{"formula": "cubic cadmium peroxide", "sg": "Pa-3, no. 205", "case": "N_O defect, 1 in 16", "xc": "r2SCAN", "total magnetic moment per cell [μ_B]": 1, "largest atomic spin magnetic moment [μ_B]": 0.395}
{"formula": "CdCaBaPAs", "sg": "Cmc21, no. 36", "xc": "PET-MAD-S 1.6+D3(BJ) (machine-learned potential)", "heat of formation [eV/atom]": -1.18}
{"formula": "Pd4Sr2As3", "sg": "I-4m2, no. 119", "case": "In_Pd defect (3-fold site), 1 in 20", "xc": "HSE03", "electronic density of states near the Fermi level (within about 0.4 eV) [states/eV per atom]": 0.278}
{"formula": "MgHfSn2", "sg": "R-3m", "case": "(10-10) surface, 4.8 Å film", "xc": "r2SCAN", "average nearest-neighbor distance [Å]": 2.972, "distance between the top and bottom atomic planes of the slab [Å]": 4.766, "minimum distance between any two atoms [Å]": 2.822}
{"formula": "indium sesquitelluride", "sg": "C2/m, no. 12", "case": "atomically thin sheet, 2 layers", "xc": "r2SCAN+D3(BJ)", "E_vac − E_CBM [eV]": 4.08}
{"formula": "WP2", "sg": "Cmc21", "case": "Fe substituting for W, 1 in 12", "xc": "r2SCAN", "unit cell dimension a [Å]": 3.164, "unit cell dimension b [Å]": 11.18, "unit cell dimension c [Å]": 4.985, "average bond length at the dopant site (7 nearest neighbors) [Å]": 2.460, "change in cell volume per atom [%]": -0.650}
{"formula": "PtTa5 (100) surface", "sg": "C2/m, no. 12", "case": "19.3 Å film", "xc": "r2SCAN+SOC", "WF [eV]": 4.15}
{"formula": "Ga2In2Bi2Se9", "sg": "C2/m, no. 12", "xc": "optB86b-vdW", "remark": "doubtful: it includes the strain energy of another functional's geometry", "heat of formation [eV/atom]": -0.42}
{"formula": "Al5Ni4Ru", "sg": "P4/mmm, no. 123", "xc": "PBEsol", "heat of formation [eV/atom]": -0.67}
{"formula": "TiNbSi2As2", "sg": "P4mm", "case": "neutral Nb-on-Ti antisite, 24-atom cell, from the pure elements", "xc": "PBEsol", "formation enthalpy [eV]": 0.13}
{"formula": "Zn4Ag4Ba (101) surface", "sg": "I4/m, no. 87", "case": "8.1 Å film", "xc": "HSE06", "electronic density of states near the Fermi level (within about 0.2 eV) [states/eV per atom]": 0.334}
{"formula": "Ru2NbTi", "sg": "P4/mmm, no. 123", "xc": "r2SCAN", "electronic density of states near the Fermi level (within about 0.2 eV) [states/eV per atom]": 0.768}